{"formula": "orthorhombic Sr5Si2As", "sg": "Fmmm", "case": "substitutional Sn on the As site (Sn(As)), 1 in 4", "xc": "HSE", "electronic DOS in a window of about ±0.4 eV centered on the Fermi energy [states/eV per atom]": 0.245}
{"formula": "trigonal W2MoSiC4", "sg": "P3m1", "case": "neutral missing C atom (v(C)) (next to 1 Mo and 3 Si), 32-atom cell", "xc": "r²SCAN", "electronic DOS in a window of about ±0.4 eV centered on the Fermi energy [states/eV per atom]": 0.456}
{"formula": "trigonal La3NiIn5", "sg": "P31m", "case": "substitutional Tl on the In site (Tl(In)) (9-fold site), 1 in 15", "xc": "GGA-PBEsol", "electronic DOS in a window of about ±0.4 eV centered on the Fermi energy [states/eV per atom]": 0.609}
{"formula": "hexagonal Zr5MnSb3", "sg": "P6_3/mcm", "case": "substitutional Nb on the Zr site (Nb(Zr)) (8-fold site), 1 in 20", "xc": "GGA-PBEsol", "electronic DOS in a window of about ±0.4 eV centered on the Fermi energy [states/eV per atom]": 0.771}
{"formula": "hexagonal Ti4GaC2S", "sg": "P-6m2", "case": "substitutional Zn on the Ga site (Zn(Ga)), 1 in 4", "xc": "GGA-PBEsol", "electronic DOS in a window of about ±0.4 eV centered on the Fermi energy [states/eV per atom]": 0.378}
{"formula": "In2GaTe3", "sg": "C2/m", "xc": "DFT-LDA", "electronic DOS in a window of about ±0.4 eV centered on the Fermi energy [states/eV per atom]": 0.424}
{"formula": "monoclinic SrAg4In8", "sg": "C2/m", "case": "neutral H interstitial defect (H(i)), 26-atom cell", "xc": "GGA-PBEsol", "electronic DOS in a window of about ±0.4 eV centered on the Fermi energy [states/eV per atom]": 0.316}
{"formula": "tetragonal ScRhGaAl4", "sg": "P4/mmm", "case": "substitutional Cd on the Al site (Cd(Al)), 1 in 16", "xc": "HSE", "electronic DOS in a window of about ±0.4 eV centered on the Fermi energy [states/eV per atom]": 0.227}